Computed values

amorphous HfO2 with 6.7 OH per nm², reaction O-H* + Hf(OtBu)4 → O-Hf(OtBu)3* + tBuOH (Hf(OtBu)4 = tetrakis(tert-butoxo)hafnium) at a full inhibitor layer of acetylacetone (enol) (bound by Hacac + OH* → C5H7O2* + H2O; 3.3 per nm²), less one molecule per cell,, 1.19 nm² cell
functional: HSE06-D3(BJ)//r²SCAN+rVV10
remark: not checked against measurements; a surface atom is drawn up, over an unknown barrier; an unconfirmed saddle; crowded by its periodic images; one patch of a glass that a learned potential made
activation barrier relative to the adsorbed state: 2.04 eV

gaseous BMe2(NEt2), name: (diethylamino)dimethylborane
functional: ωB97M-V//ωB97X-D3(BJ)
vertical ionization energy: 8.72 eV

melt-quenched amorphous InGaZnO4 (quench rate 270 K/ps), O atom (bonded to 1 In, 1 Ga and 1 Zn; 3.76 Å from the defect) at an O vacancy (charge +2; the missing O was bonded to 1 In and 2 Zn; nearest metals Zn at 2.6 Å, Zn at 2.7 Å, In at 3.1 Å, Zn at 3.5 Å and Ga at 3.6 Å)
functional: r²SCAN
remark: such values missed their lab check; a learned potential made the glass; includes a lasting rearrangement of the glass
oxygen-17 quadrupolar coupling C_Q: 3.82 MHz
η_Q: 0.61

metal-ferroelectric-metal stack of (001)-oriented P4mm PbZr0.5Ti0.5O3 and Ag(001) electrodes at zero bias, 17 cation planes thick, ending in (Zr,Ti)O2, ordered alloy, fcc Ag strained to fit the film, abrupt single-domain model
functional: LDA on r²SCAN+rVV10 geometries
remark: the same calculation in HSE06 missed its lab check; sensitive to the k-mesh; a band edge is near the Fermi level in r2SCAN+rVV10, so carriers may spill into the film
electron injection barrier at the electrode from which the polarization points away: 1.58 eV
electron Schottky barrier height with polarization pointing toward the interface: 0.07 eV
Φ_p (P pointing away from the interface): 0.78 eV
φ_Bp at the interface where P points from the film into the electrode: 2.28 eV

non-crystalline In–Ga–Zn oxide with [In]:[Ga]:[Zn] = 5:1:6, O atom (bonded to 1 In, 1 Ga and 2 Zn; 3.20 Å from the defect) at an O vacancy holding two H (charge 0; as two H on metals; the missing O was bonded to 1 In and 3 Zn; nearest metals Zn at 1.9 Å, Zn at 1.9 Å, In at 2.1 Å, Zn at 2.2 Å and In at 3.6 Å)
functional: HSE06 on r²SCAN geometries
remark: such values missed their lab check; a learned potential made the glass
oxygen-17 quadrupolar coupling C_Q: -3.66 MHz

gaseous Si(NH2)2, name: diamidosilicon
functional: ωB97M-V//ωB97X-D3(BJ)
remark: not checked against measurements
vertical ionization energy: 8.83 eV
first adiabatic ionization energy: 8.28 eV

NH3-assisted hydrolysis of the Si–Si bond in the silicon cluster model SiH(SiH3)2-SiH3 in aqueous solution, 3 additional explicit water molecules, 1 M etchant, associative mechanism
functional: ωB97M-V/C-PCM//B3LYP-D4
remark: this method missed its lab check; the change with temperature is unreliable
per-bond log10 TST rate (rate in s⁻¹) for 1 M etchant at T = 80 °C: -4.3

Zr–O bond cleavage in ZrF3-OZr(OH)3 (a cluster model of ZrO2) by H2O2 in aqueous solution with the reagent's O–O bond left intact, microsolvated by 3 extra waters, 1 mol/L etchant, metal binds the entering ligand first
functional: r²SCAN-D4/SMD//B3LYP-D4
remark: this method missed its lab check; the metal has fewer neighbors than in many solids, so may react far more easily than its film; the metal may hold too few waters; ωB97M-V's barriers on metals are below measured ones; forms with a further bridge, which can be much lower, were left out
maximum Gibbs energy rise from the reactants or any minimum to a later transition state at 25 °C: 45.3 kJ/mol
per-bond log10 TST rate (rate in s⁻¹) for 1 M etchant at T = 25 °C: 4.9

bixbyite In2O3 [Ia-3], Li on the In site (Li_In), 6-fold O-coordinated In site, mean distance 2.19 Å, total magnetic moment 1 μB for q = +1 and 0 μB for q = 0
functional: HSE06
remark: the same atoms are lower as another defect; the carrier changes its orbital on the way; such barriers missed their lab check, and real ones can be far lower
classical electron-capture energy barrier from the crossing of the configuration-coordinate curves, initial charge +1: 0.18 eV
nonradiative electron capture barrier in the Marcus approximation, charge state +1 before capture: 0.40 eV

fluorinated silica glass (SiOF) at 7 at.% F (simulated as Si36F8O68), reaction Si-O + HF → Si-F + H-O of one molecule with one Si-O bond, in the product state after cleavage of one typical Si–O bond (length 1.63 Å, Si–O–Si angle 130°, Si center bound to 4 O, departing O to 2 Si)
functional: r²SCAN+rVV10
remark: the glass is a bond-switching model
net Bader charge of the silicon atom under attack: 3.27 e
partial charge (Bader) on the leaving O: -1.46 e
Bader charge on the F atom of the molecule: -0.86 e
net Bader charge on the transferring H: 0.66 e

an O vacancy in amorphous In-Ga oxide (In:Ga = 1:1), mean over sites, Fermi level at the conduction band minimum, against ½O2
functional: HISS
remark: a learned potential made the glass; not checked against measurements; some of its traps are shallow in r2SCAN, and may ionise in a larger cell
energy required to form the defect in charge state 0: 4.05 eV

non-crystalline In–Ga–Zn oxide with [In]:[Ga]:[Zn] = 1:1:4, O atom (bonded to 1 Ga and 3 Zn at 1.87 to 2.06 Å), melt-quench model no. 4, without defects
functional: r²SCAN
remark: such values missed their lab check; a learned potential made the glass
oxygen-17 quadrupolar coupling C_Q: -3.36 MHz
η_Q: 0.42

free-standing (101) slab of tetragonal (P42/nmc) ZrO2 with 2 cation layers, Miller indices referred to a 3.6 × 3.6 × 5.2 Å cell, clean surface
functional: one-shot HSE06 on r²SCAN+rVV10 orbitals and geometries
remark: not checked against measurements; the k-mesh can miss a band edge
mean ionization potential (IP) of the top and bottom surfaces: 7.88 eV
E_vac − E_CBM averaged over both faces: 2.31 eV
calculated VBM–CBM gap (counting any surface states): 5.58 eV

O-precovered Ru(0001) (0.25 ML, hcp sites, 2×2), I atom (bonded to Ti) of intact adsorbed TiI4, adsorbed at an areal density of 0.99/nm²
functional: PBEsol ΔSCF on r²SCAN+rVV10 geometries
remark: not checked against measurements; partly dissociated, with a bond stretched by over 18%; at best metastable, as a reacted form is lower; a bond of the surface opens
core-level I 3d5/2 binding-energy shift (relative to I bonded to Ti in gaseous titanium tetraiodide, after adding the adsorbate-free surface's work function): -2.01 eV

pair of neutral Cr and Hg atoms in vacuum, lowest state found, head-on (180° c.m. scattering), c.m. energies
functional: scalar-relativistic r²SCAN
remark: not checked against measurements
classical turning point at 1 eV: 2.179 angstrom
classical turning point at 3 eV: 1.983 angstrom
classical turning point at 10 eV: 1.713 angstrom
classical turning point at 30 eV: 1.434 angstrom
classical turning point at 100 eV: 1.128 angstrom
classical turning point at 300 eV: 0.879 angstrom

single nickel atom adsorbed on a suspended InSe monolayer
functional: HSE06
remark: the same atoms are lower as another defect; the spin is unsure; may be a broken-symmetry spin state; such sites, shapes and spins missed their lab check
spin magnetic moment per supercell, charge state 0: 0.0 μ_B

orthorhombic NiSi [Pnma]
functional: RPBE on rescaled r²SCAN geometries
remark: not checked against measurements
area-normalized bulk ballistic conductance G_bal/A along [001] at room temperature: 0.490 ×10¹⁵ S/m²

MoSi2(112) surface reaction cyclo[CH2CH2CH2CH2CHCH]* → cyclo[CH2CH2CH2CHCHCH]* + H* (tetragonal crystal structure, silicon termination)
functional: r²SCAN+rVV10//rev-vdW-DF2
remark: the same calculation in rev-vdW-DF2 missed its lab check
barrier height from the adsorbed reactant to the transition state: 0.92 eV
transition-state energy relative to the gas-phase reactant: -0.53 eV

aqueous conversion of [FeF5(H2O)]²⁻ (octahedral, sextet) to [FeF5]²⁻ (trigonal bipyramidal, sextet), reaction balanced with liquid water
functional: PBE0-D3(BJ)/SMD//B3LYP-D4 with no outer waters
remark: not checked against measurements
Gibbs energy change under standard-state conditions at 25 °C: -10.5 kJ/mol

gas-phase dissociative ionization e⁻ + AlMe2(GeH3) → AlMe2 + GeH3⁺ + 2 e⁻
functional: CCSD(T)//ωB97X-D3(BJ)
remark: not checked against measurements
reaction threshold energy from thermochemistry at 0 K: 11.00 eV

gaseous GeEtCl3⁻, doublet, anion of: trichloro(ethyl)germane
functional: ωB97X-D3(BJ)
Ge–C distance (center to ligand): 1.972 angstrom
center-to-ligand d_min(Ge–Cl): 2.233 angstrom
maximum centre-to-ligand Ge–Cl distance: 2.392 angstrom
smallest C–Ge–Cl bond angle: 96 degrees
largest C–Ge–Cl bond angle: 101 degrees
minimum Cl-Ge-Cl angle: 102 degrees

β-Si3N4(0001) with 6.0 × 10¹⁴ OH/cm² and 6.0 × 10¹⁴ NH/cm², etch step (*N)2(*NH)Si(OH) + HF(g) → (*N)2(*NH)SiF + H2O(g) (HF replacing OH, with a neighbouring group of the surface as the proton's relay), lateral cell size: 1.50 nm²
functional: HSE06-D3(BJ)//r²SCAN+rVV10 with a CCSD(T) cluster correction
remark: r2SCAN+rVV10 missed its lab check on barriers; a higher saddle may lie on the way; the saddle covers only a later part of the step; the surface is metastable, as it has a lower form
E_a (from the adsorbed state): 1.99 eV
barrier height relative to the separated reactants: 1.47 eV

short-circuited metal-ferroelectric-metal capacitor with (001)-oriented Pca21 ZrO2 and RuAl(110) electrodes, t = 8 cation planes, RuAl (CsCl type) strained to film, abrupt, single-domain, P relative to Fm-3m fluorite, planes numbered along +P
functional: r²SCAN+rVV10
remark: not checked against measurements
average atoms-in-molecules (AIM) charge per cation in cation layer 1: 2.51 e
average atoms-in-molecules (AIM) charge per cation in cation layer 2: 2.68 e
average atoms-in-molecules (AIM) charge per cation in cation layer 3: 2.68 e
average atoms-in-molecules (AIM) charge per cation in cation layer 4: 2.68 e
average atoms-in-molecules (AIM) charge per cation in cation layer 5: 2.68 e
average atoms-in-molecules (AIM) charge per cation in cation layer 6: 2.68 e

dissociative attachment process e + GaBrI → Br⁻ + GaI in the gas phase
functional: PBE0-D3(BJ)//ωB97X-D3(BJ)
remark: not checked against measurements
reaction threshold energy from thermochemistry at 0 K: -1.49 eV

the first intermediate in the aqueous cleavage of the Ge-Si bond of Ge(SiH3)(OH)2-SiH3 (a cluster model of SiGe) by F⁻, 4 further explicit waters, etchant at 1 mol/L, associative path; at this point: adduct
functional: ωB97M-V/SMD//B3LYP-D4
Wiberg index of the scissile Ge–Si bond to the leaving group: 0.94
IAO atomic charge at the Ge centre: 0.88 e
leaving Si atom charge (IAO): 0.41 e
Ge-F WBO (newly formed bond): 0.26

reaction Rh(C2H4)2(Cp)* + O* → Rh(cyclo[CCHCHCHCH])(C2H4)2* + OH* on Rh(211)
functional: optB88-vdW//rev-vdW-DF2
remark: the same calculation in rev-vdW-DF2 missed its lab check
activation barrier with respect to the separately adsorbed reactants: 1.55 eV

cubic Ag [Fm-3m], substitutional Nb atom (Nb_Ag)
functional: r²SCAN + defect scattering theory
remark: it's magnetic in only some functionals
residual resistivity increase per at.% of defects, dilute limit: 13.7 μΩ cm per at.%

GaSb, C on the Sb site (C_Sb), [defect] = 1×10²⁰ cm⁻³, q = -1, ignoring scattering from mobile carriers
functional: HSE06 (partly with r²SCAN force constants) + T-matrix and Boltzmann transport
remark: the same calculation in r2SCAN missed its lab check on dopants that give free carriers; the defect's scattering is probably a little low
avg. phonon-defect relaxation rate 1/τ_def (f = 0.5 THz): 0.050 ns⁻¹
avg. phonon-defect relaxation rate 1/τ_def (f = 1 THz): 1.0 ns⁻¹
avg. phonon-defect relaxation rate 1/τ_def (f = 1.5 THz): 15 ns⁻¹
avg. phonon-defect relaxation rate 1/τ_def (f = 2 THz): 78 ns⁻¹
avg. phonon-defect relaxation rate 1/τ_def (f = 3 THz): 190 ns⁻¹

4H-SiC [P63mc], Cd on Si's site, 4H polytype, hexagonal (h) Si site, charge -2, no free-carrier scattering, averaged over directions
functional: HSE06 (partly with r²SCAN force constants) + T-matrix and Boltzmann transport
remark: the same calculation in r2SCAN missed its lab check on dopants that give free carriers; the defect's scattering is probably a little low; rough, as it's largely extrapolated to long waves; from a small supercell, whose images affect the defect strongly
phonon thermal conductivity at room temperature and a defect density of 1 × 10²¹ cm⁻³: 57.2 W m⁻¹ K⁻¹

α-cristobalite SiO2(101) with 4.9 single silanols per nm², Si atom (in C2H6O2Si; bonded to 2 O, and to O of the surface) of the adsorbed product of the step O-Si(nPr)(OMe)2* + H → O-Si(OMe)2* + C3H8 (earlier: Si(nPr)(OMe)3 binds at O-H and loses OMe as MeOH), coverage 0.61 per nm²
functional: r²SCAN ΔSCF on r²SCAN+rVV10 geometries
remark: not checked against measurements; the product may have lower forms
core-level Si 2p3/2 binding-energy shift (relative to Si bonded to 3 O and C in gaseous Si(nPr)(OMe)3): 1.22 eV
initial-state part of the Si 2p3/2 shift (relative to Si bonded to 3 O and C in gaseous Si(nPr)(OMe)3): 1.85 eV
final-state (screening) part of the Si 2p3/2 shift (relative to Si bonded to 3 O and C in gaseous Si(nPr)(OMe)3): -0.63 eV

wurtzite-structure Zn0.67Mg0.33O with 2.08% cation-site occupancy by zirconium and 2.08% charge-compensating metal-site vacancies, zero stress, single Zn30Mg16ZrO48 SQS, monodomain state
functional: PBEsol
remark: not checked against measurements
elastic stiffness coefficient c11 (Voigt notation): 187 GPa
elastic stiffness coefficient c12 (Voigt notation): 111 GPa
elastic stiffness coefficient c13 (Voigt notation): 97 GPa
elastic stiffness coefficient c33 (Voigt notation): 141 GPa
elastic stiffness coefficient c44 (Voigt notation): 40 GPa

ZrO2:Si (antipolar Pbca, 6.25% of cation sites, adjacent cation planes ⊥ polar-phase b filled sequentially), relaxed lattice, Zr30Si2O64 simulation cell
functional: LDA
remark: not checked against measurements
pseudocubic lattice parameter, shortest axis: 4.973 angstrom
b_pc (a_pc ≤ b_pc ≤ c_pc): 5.021 angstrom
length of the longest pseudocubic cell edge: 5.173 angstrom